{"compound": "InGaZnO4 in the amorphous state", "system": "Ga atom (neighbours O at 1.85, 1.85 and 1.86 Å; H at 1.63 Å; nearest metal Zn at 3.17 Å; 1.63 Å from the defect) at an O vacancy holding one H (charge +1; as H on metal; the missing O was bonded to 2 Ga and 1 Zn; nearest metals Ga at 1.8 Å, Zn at 2.0 Å, Ga at 2.8 Å, Zn at 3.2 Å and In at 3.3 Å)", "method": "r2SCAN ΔSCF", "remark": "not checked against measurements; a learned potential made the glass; without the cell's charged background, about 0.2 eV higher per unit of positive charge", "gallium 2p core-level binding energy minus its mean value in the film without defects [eV]": 0.42}